Computed values

Task: estimate the HSE06 hybrid DFT result for a near-interface O vacancy in a-Al$_2$O$_3$/β-Ga$_2$O$_3$(-201) (3.1 Å into the amorphous Al2O3 from interface 1, at a site bonded to 3 Al) (remark: one site in one model; shallow levels aren't counted; a lower structure may be missing).
Answer: stable charge across the gap of β-Ga2O3 2 e